{"formula": "WRh₃(100) surface", "sg": "Pmmn", "case": "10.8 Å film", "xc": "r²SCAN+SOC", "remark": "doubtful: it includes the strain energy of another functional's geometry", "surface energy [J/m²]": 2.6}
{"formula": "Mg₃CdZn₂Te₆", "sg": "P1", "case": "Sb_Te center (site 5 of 6), 1 in 24", "xc": "r²SCAN", "net spin moment of the cell [μB]": 1, "largest spin moment on one atom [μB]": 0.286}
{"formula": "TiBi₂", "case": "thin (101)-oriented layer, about 9 Å thick, with As for the outermost Bi", "xc": "HSE06", "density of states within about 0.2 eV of the Fermi level [states/eV per atom]": 0.424}
{"formula": "MgTeMoO6", "case": "Ta substituting for Mo in a sheet, 1 in 4", "xc": "BEEF-vdW", "theoretical widest gap near the Fermi level [eV]": 2.432, "theoretical gap between filled and empty levels [eV]": 0.096}
{"formula": "Y₅IrZn₄(110) surface", "sg": "P4/mmm", "case": "7.4 Å film", "xc": "PBEsol", "surface energy [J/m²]": 1.2}
{"formula": "theta-Al₂Cu", "sg": "I4/mcm", "case": "Na_Al center, 6.25% Na", "xc": "HSE12", "density of states within about 0.4 eV of the Fermi level [states/eV per atom]": 0.277}
{"formula": "Ca₆MoO₈", "sg": "Fm3̄m", "case": "Moᵢ× center, 30-atom cell", "xc": "PBEsol", "largest shift of a host atom [Å]": 3.218}
{"formula": "Ti₃Fe₄P₄", "sg": "Immm", "case": "Mn_Ti center (6-fold site), 1 in 9", "xc": "GAM", "remark": "doubtful: the cells may be in different spin or electronic states, so their differences needn't come from the stated change", "density of states within about 0.4 eV of the Fermi level [states/eV per atom]": 0.784, "spin polarisation near the Fermi level [%]": -17.62, "net spin moment of the cell [μB]": 10.11}
{"formula": "CeH₂P₂O₆", "sg": "P3̄m1", "case": "2D sheet, 1 layer", "xc": "LDA", "remark": "doubtful: it includes the strain energy of another functional's geometry", "formation energy [eV per atom]": -2.3}
{"formula": "Sr₂LuBiO₆", "sg": "R3̄", "case": "Sn_Bi center, 1 in 4", "xc": "r²SCAN", "lattice constant a [Å]": 5.936, "lattice constant c [Å]": 14.28, "mean distance from the doped site to its 6 nearest neighbours [Å]": 2.063, "change in volume per atom [%]": -1.011}
{"formula": "CoCu₆Al", "sg": "Pmmm", "case": "Ni_Co center, 1 in 4", "xc": "HSE06", "density of states within about 0.4 eV of the Fermi level [states/eV per atom]": 0.264, "spin polarisation near the Fermi level [%]": -3.24, "net spin moment of the cell [μB]": 2.15, "largest spin moment on one atom [μB]": 2.030}
{"formula": "Sr2SbBr", "sg": "I41/amd", "case": "(101) surface, 11.6 Å film", "xc": "HSE06", "surface energy [J/m²]": 0.4}
{"formula": "HfZr₂Pt₄Sb₄", "sg": "I4̄2m", "case": "Vac_Zr× center, 33-atom cell", "xc": "r²SCAN", "mean outward shift of the defect site's first shell of neighbours [Å]": 0.073, "largest shift of a host atom [Å]": 0.111}
{"formula": "MoBiO4", "sg": "Pnc2", "case": "(010) surface, 8.1 Å film", "xc": "r²SCAN", "remark": "doubtful: differences from other cells or methods may come from unequal k-meshes, smearings or other settings", "largest spin moment on one atom [μB]": 1.792}
{"formula": "GeS₂", "sg": "Fdd2", "case": "Cd_Ge center (site 1 of 2), 1 in 12", "xc": "DD-r²SCANH", "theoretical widest gap near the Fermi level [eV]": 3.886, "theoretical gap between filled and empty levels [eV]": 3.886, "observed": "undoped GeS2 (amorphous): optical gap = 3.07 eV (298 K, Tauc gap)"}
{"formula": "half-Heusler TiPtGe", "sg": "F4̄3m", "case": "Bi_Pt center, 25% Bi", "xc": "r²SCAN", "theoretical gap between filled and empty levels [eV]": 0.000}
{"formula": "Nb2MoWS6Se2", "sg": "P1", "xc": "r²SCAN+rVV10", "theoretical band gap [eV]": 0.0}
{"formula": "CrAl₄", "case": "thin (101)-oriented layer, about 12 Å thick ({215} on the underlying tetragonal axes)", "xc": "r²SCAN", "remark": "doubtful", "work function [eV]": 4.2}
{"formula": "In2Ga3P3As2", "sg": "Cm", "case": "Mg substituting for Ga (site 2 of 3), 1 in 9", "xc": "LDA", "remark": "doubtful: it includes the strain energy of another functional's geometry", "substitution energy [eV]": 0.2}
{"formula": "TlAuI₆(100) surface", "sg": "C2/m", "case": "7.2 Å film", "xc": "PET-MAD-S 1.6 (machine-learned potential)", "surface energy [J/m²]": 0.2}
{"formula": "TiSe₂", "sg": "R3̄m", "xc": "optB88-vdW", "formation energy [eV per atom]": -1.2}
{"formula": "SrMgAl₃", "sg": "I4̄m2", "case": "Mgᵢ× center, 45-atom cell", "xc": "PBEsol", "density of states within about 0.4 eV of the Fermi level [states/eV per atom]": 0.321}
{"formula": "Hf₃Rh₂CuGaAl₂", "sg": "Amm2", "xc": "r²SCAN", "volume [Å³ per atom]": 16}
{"formula": "Sc₂Pd₅PtSi", "sg": "Cm", "xc": "SevenNet-l3i5 (machine-learned potential)", "formation energy [eV per atom]": -0.9}